Formula & Space group & System & Functional & Remark & Result \\
\hline
Ru & Fm-3m & in compression along [110], other stresses relaxed & DFT (r2SCAN) & past the first instability in r2SCAN & deformation energy (16% compressive strain) 850.1 meV atom⁻¹ \\
SiH3(NMe2) adsorbed on fluorinated monoclinic ZrO2(001), with 7.5 bridging F per nm² & - & coverage 0.93 per nm², intact & r²SCAN+rVV10 & - & shortest bond length between an N atom of the adsorbate and an Zr atom of the surface 2.46 Å; largest Δr(Si–N) upon adsorption 0.095 Å; largest Δr(C–N) upon adsorption 0.038 Å; largest Δr(Si–H) upon adsorption -0.011 Å \\
MgSiO$_{3}$ in the amorphous state & - & reaction Si-O + H2 → Si-H + H-O of one molecule with one Si-O bond, at one 1.63 Å bond picked as typical, with the attacked Si bonded to 4 O, and the leaving O to 1 Si and 2 Mg at angles of 117° and 125° to the bond, in the product & r²SCAN+rVV10 & a learned potential made the glass; other bonds change too & q$_{Bader}$(attacked Si) 3.11 e; Bader charge on the leaving O atom -1.44 e; net atomic charge of the molecule's attacking H from Bader analysis -0.74 e; Bader charge of the transferred hydrogen 0.61 e \\
bare Ir(111) & - & band of the C-H stretch of CH3 bonded to N (the higher in wavenumber of 2 such; 4 modes per cell) at the reacting site after the step Hf(NMe2)4 → Hf(NMe2)3* + NMe2*, 1.0 nm² cell & DFT-PBEsol & not checked against measurements; the product may have lower forms & surface-normal component of the infrared intensity per cell 37 km/mol \\
GaSb & #216 & in tension along [211], other stresses relaxed & HSE06 on r²SCAN geometries & on a coarse k-mesh that may miss the band edges & band-gap energy at the highest point of the r2SCAN stress–strain curve 0.00 eV \\
one Re atom on free-standing monolayer 1H-WS2 with a vacancy of one W and three of its S neighbours (cut from the upper face) & - & where it lands from above, in a periodic sheet of 77 atoms & r²SCAN+rVV10 & - & ε$_{HOMO}$ relative to E$_{vac}$ on the atom's side -5.59 eV; LUMO energy relative to the vacuum level on the atom's side -5.06 eV \\
monoclinic HfO$_{2}$ & - & Ti on the Hf site paired with an O vacancy defect, in its lowest form at each charge & DFT (r2SCAN) & the supercell may bias an open shell's anisotropy; not checked against measurements & minimum eigenvalue of the elastic dipole tensor P(q = +1), electron chemical potential at the VBM (positive for a defect that expands the host) -10.1 eV; second-largest principal value of the elastic dipole tensor P$_{ij}$ at q = +1 with the Fermi level at the valence band edge (positive sign for expansion) -3.9 eV; largest principal value of the elastic dipole tensor in charge state +1 with the Fermi level at the VBM (positive for lattice expansion) -2.2 eV \\
one additional C atom incorporated in an amorphous Ta$_{50}$Si$_{20}$N$_{30}$ matrix & - & mean over cells & DFT (r2SCAN) & not checked against measurements; a cell of the glass isn't fully settled; the settled glass's own saddles weren't calculated, which makes the barrier unsure; a most stable site has a host atom moved to another place, and a lower one may have been missed; a learned potential made the glass & ZPE contribution to the diffusion activation energy -0.02 eV \\
GaP (F-43m) with Si on 3.12% of the P sites (7.7×10²⁰ cm⁻³) & - & periodic array of neutral dopants, at the undoped r2SCAN lattice, no spin-orbit coupling & HSE06 on r²SCAN geometries & not checked against measurements & ΔE$_{VBM}$ (doped minus undoped, host cores aligned) 0.191 eV; fraction of spectral weight preserved at the valence band edge 90 %; Si contribution to the valence band maximum 5.8 %; host-core-aligned shift of the conduction band minimum (CBM) with doping 0.038 eV; unfolded weight at the conduction band edge E$_{c}$ 99 %; CBM weight on Si 0.6 % \\
4H-SiC & P63mc & B on Si's site next to Be on Si's site, 4H polytype, charge -1, on the Si site with 4 C at 1.89 to 1.90 Å, atom: B with 4 C at 1.61 to 1.96 Å, part of the defect & r²SCAN ΔSCF & such values missed their lab check, which had only other elements & B 1s core-level binding energy shift relative to substitutional B on the Si site in charge state -1 0.14 eV; initial-state contribution to the B 1s core-level shift relative to substitutional B on the Si site in charge state -1 0.09 eV; final-state contribution to the B 1s core-level shift relative to B on the Si site in charge state -1 0.05 eV \\
Al & #225 & interstitial O paired with Mo substituting for Al, 108-site supercell & PBEsol on rescaled r²SCAN geometries & not checked against measurements; may not be converged with the k-mesh & E$_{b}$ of the most stable configuration found (E$_{b}$ > 0 for attraction) 0.047 eV \\
Si & #227 & interstitial Ru at the perfect 60° dislocation, Burgers vector 1/2⟨110⟩, line along ⟨110⟩, glide plane (111), core structure: glide set, with a 5/7 ring and its core atoms paired along the line, one defect per 15.4 Å of line & dielectric-dependent r²SCAN hybrid on r²SCAN geometries & the same calculation in r2SCAN missed its lab check & dislocation binding energy of the defect with charge 0, positive if attractive 0.92 eV \\
Si2Cl6 adsorbed on fluorinated bixbyite In2O3(111), with 3.4 bridging F per nm² & - & coverage 0.56 per nm², intact & r²SCAN+rVV10 & at best metastable, as a reacted form is lower in r2SCAN+rVV10; a bond of the surface opens & shortest bond length between an Cl atom of the adsorbate and an In atom of the surface 2.62 Å; shortest bond length between an Si atom of the adsorbate and an O atom of the surface 1.66 Å; largest Δr(Si–Cl) upon adsorption 0.326 Å; largest change in Si-Si bond length on adsorption 0.044 Å \\
amorphous In-Zn-O with In:Zn = 1:2 & - & O atom (bonded to 4 In; 2.62 Å from the defect) at an O vacancy (charge +2; the missing O was bonded to 2 In and 2 Zn; nearest metals In at 2.4 Å, In at 2.4 Å, Zn at 2.5 Å, Zn at 2.5 Å and Zn at 2.8 Å) & DFT (r2SCAN) & such values missed their lab check; a learned potential made the glass; includes a lasting rearrangement of the glass & nuclear quadrupole coupling constant C_Q of ¹⁷O 2.31 MHz; asymmetry parameter of the nuclear quadrupole interaction 0.48 \\
mono-Br-terminated Ge(100)-(2×1) (one Br bonded to each dimer atom) & - & etch step (*Ge)2(*GeBr)GeBr + Br(g) → Ge-Br-Ge, with the radical bridging the two atoms whose bond has parted (Br• breaking the Ge-Ge dimer bond), 1.28 nm² cell & r²SCAN+rVV10 & this method missed its lab check on barriers; a barrierless path may exist; semilocal DFT tends to lower or remove radicals' barriers; the saddle may be that of another motion; without the halogen atom's spin-orbit coupling & saddle-point energy relative to the separated reactants -0.30 eV \\
cubic BAs & #216 & Mn on the B site, net spin 4 μB at charge 0 and 5 μB at charge -1 & DD-r²SCAN & - & ΔQ (0/-1) 1.29 amu^½ Å; maximum atomic displacement between charge states 0 and -1 0.06 Å \\
gaseous WOBr3 & - & name: tribromooxotungsten & G0W0@ωB97X-D3(BJ)//ωB97X-D3(BJ) & not checked against measurements & vertical ionization energy from occupied level 7 (counted from the HOMO, degenerate levels as one) 12.4 eV; vertical ionization energy from occupied level 8 (counted from the HOMO, degenerate levels as one) 12.8 eV; vertical ionization energy from occupied level 9 (counted from the HOMO, degenerate levels as one) 13.0 eV; vertical ionization energy from occupied level 10 (counted from the HOMO, degenerate levels as one) 13.7 eV; vertical ionization energy from occupied level 11 (counted from the HOMO, degenerate levels as one) 14.3 eV; vertical ionization energy from occupied level 12 (counted from the HOMO, degenerate levels as one) 14.4 eV \\
a single Zn adatom on TiN(111), with a full layer of F in the places of the next N & - & - & r²SCAN+rVV10 & an idealized termination & nearest-neighbor F distance at the lowest-energy site 3.43 Å; adatom z coordinate at its ground-state site, with the clean surface's topmost atom at z = 0 2.97 Å; Bader charge q in the most favorable site 0.04 e; absolute Hirshfeld spin moment of the adatom at its most stable site 0.00 μB \\
amorphous In-Ga-Zn oxide (In:Ga:Zn = 2:3:1) & - & In atom (bonded to 5 O at 2.07 to 2.19 Å), defect-free, quenched sample 8 & HSE06 on r²SCAN geometries & such values missed their lab check, which had only other elements; a learned potential made the glass & ¹¹⁵In quadrupole coupling C_Q (eQV_zz/h) 194 MHz \\
amorphous In-Ga-Zn-O (In:Ga:Zn = 1:1:4) & - & O atom (bonded to 2 In and 2 Zn; 3.42 Å from the defect) at an O vacancy holding one H (charge +1; as H on metal; the missing O was bonded to 1 In, 1 Ga and 2 Zn; nearest metals Ga at 1.8 Å, Zn at 2.0 Å, In at 2.5 Å, Zn at 2.6 Å and Ga at 3.2 Å) & LAK on r²SCAN geometries & such values missed their lab check; a learned potential made the glass & nuclear quadrupole coupling constant C_Q of ¹⁷O 2.81 MHz \\
isolated Ta adatom on the bare TiC(100) surface & - & - & r²SCAN+rVV10 & this method missed its lab check on metal adatoms & E$_{ad}$, free-atom reference (negative for exothermic adsorption) -5.586 eV \\
MoO$_{2}$ adsorbed on a silicon-terminated Mo$_{3}$Si(110) slab precovered with 8.9 oxygen atoms per nm² & - & 1.35 nm² cell & r²SCAN+rVV10//rev-vdW-DF2 & the same calculation in rev-vdW-DF2 missed its lab check on clean surfaces; the surface itself rearranges; the layer rearranges into a lower form than its reference; the layer has a lower arrangement that the search missed & ΔE$_{ads}$ (negative for stable adsorption) -6.20 eV; change in adsorbate binding energy from the clean surface (positive = weakened, negative = strengthened) -0.26 eV \\
polar orthorhombic (Pca21) Hf$_{0.5}$Zr$_{0.5}$O$_{2}$ with K on 6.25% of the cation sites and compensating vacancies on 4.69% of the O sites & - & stress-free, one quasi-random Hf15Zr15K2O61 cell & r²SCAN+rVV10 & a more distorted form of the stress-free polar phase is lower & average effective coordination number of K 6.3; mean bond length at K sites 2.601 Å; average effective coordination number of Hf 6.6; mean bond length at Hf sites 2.125 Å; average effective coordination number of Zr 6.3; mean bond length at Zr sites 2.131 Å \\
GaP & - & Ga interstitial, net spin 1 μB at charge +2 and 0 μB at charge +1, in a metastable form at charge +1 & hybrid DFT (HSE06) & such values missed their lab check & emission bandwidth at 0 K for electron capture by a center of charge +2 0.15 eV; emission linewidth at 0 K for hole capture by the +1 charge state 0.16 eV \\